Simulation summary

crystal & symmetry & theory & result \\
\hline
OsZrP & Pnma & DFT-r2SCAN & real part of the relative permittivity at 633 nm 9.9; imaginary dielectric function ε$_2$(633 nm) 25 \\
AlVNb$_6$ & Pm-3 & DFT-r2SCAN & nearest-neighbour Nb–Nb distance 2.54 Å; closest Nb–V contact distance 2.88 Å; closest Nb–Al contact distance 2.90 Å \\
CrGa$_2$InS$_6$ & C2/c & DFT-r2SCAN & effective mass of electrons 2.10 m₀ \\
PrTbO2Br2 & P4mm & r2SCAN+rVV10 & m$_e$* in the ab plane 0.60 m₀; conduction-band effective mass along c 0.76 m₀ \\
Sr6RhPd & C2/m & r2SCAN+rVV10 & small-sphere absorption in water over the 400–700 nm range 44 μm²/μm³; small-sphere absorption in water over the 700–1350 nm range 8.3 μm²/μm³ \\
CoYSi$_2$ & Cmcm & DFT-r2SCAN & product of resistivity and electron mean free path along the least favourable axis 33.3 ×10⁻¹⁶ Ω m² \\
Al$_3$Cu$_2$NiHf$_2$Y & Amm2 & DFT-r2SCAN & theoretical band gap 0.00 eV \\
Sn$_2$Sc & Cmcm & DFT-r2SCAN & formation energy per atom -0.47 eV atom⁻¹ \\
sodium trifluoroberyllate & C2/c & DFT-r2SCAN & formation energy per atom -3.33 eV atom⁻¹ \\
ThCu$_2$Li$_2$Se$_4$ & C2/m & DFT-HSE06 & theoretical min. direct gap 1.54 eV; theoretical fundamental gap including spin–orbit effects 1.53 eV; theoretical smallest direct gap including spin–orbit coupling (SOC) 1.53 eV \\
LiV$_2$F$_{10}$·2H$_2$O & P1 & r2SCAN+U+rVV10 & closest O–H contact distance 0.98 Å; closest H–F contact distance 1.65 Å; closest V–F contact distance 1.71 Å; closest Li–F contact distance 1.80 Å \\
GaAgCl$_5$ & C2/c & r2SCAN+rVV10 shifted to the HSE06 gap & theoretical optical absorption onset relative to E$_g$ 0.00 eV; direct absorption onset at α = 10 μm⁻¹ 1.50 eV; absorption coefficient at 589 nm from direct transitions 2.2 per μm; ideal solar conversion efficiency of a 0.5 micron thick PV cell without phonon-assisted absorption 29.4 % \\